(011) Zr2Co2Zn surface in No. 71 by DFT-r2SCAN → work function Φ 3.60 eV